First-principles data

The reaction O(surface) + 2 HCl(g) → 2 Cl(surface) + H2O(g) on surface of amorphous HfO2, initially clean, on which O atoms at an areal density of 5.0 nm⁻² have each been replaced with 2 Cl (1.20 nm² supercell) was studied in rev-vdW-DF2//r²SCAN+rVV10 (remark: not checked against measurements; a rebuilt layer, which a real surface needn't reach; one patch of a glass that a learned potential made), where its mean reaction energy between zero coverage and this coverage equals -1.24 eV and its average ΔE of reaction over the coverage range from 2.5 per nm² to the present coverage equals -0.68 eV.
Within RPBE//r²SCAN+rVV10, the reaction HI(g) → I(surface) + 1/2 H2(g) on Al(110) slab, initially bare, with I surface coverage of 13.3 atoms per square nanometre (0.90 nm² supercell) (remark: r2SCAN+rVV10 missed its lab check; a rebuilt layer, which a real surface needn't reach) is found to have a mean reaction energy between zero coverage and this coverage of -0.64 eV.
The reaction HCl(g) → Cl(surface) + 1/2 H2(g) on Cu(111) slab, initially bare, with Cl surface coverage of 13.7 atoms per square nanometre (0.66 nm² supercell) was studied in r²SCAN+rVV10 (remark: this method missed its lab check; a rebuilt layer, which a real surface needn't reach), where its mean reaction energy between zero coverage and this coverage equals -0.67 eV.
The reaction HF(g) → HF(surface, split or whole) on H-saturated Si(111) (one H bonded to each top Si atom) after 0.9 HF per nm² have been adsorbed (1.15 nm² supercell) was studied in HSE06//r²SCAN+rVV10 (remark: r2SCAN+rVV10 missed its lab check on metals; a rebuilt layer, which a real surface needn't reach), where its mean reaction energy between zero coverage and this coverage equals -0.25 eV.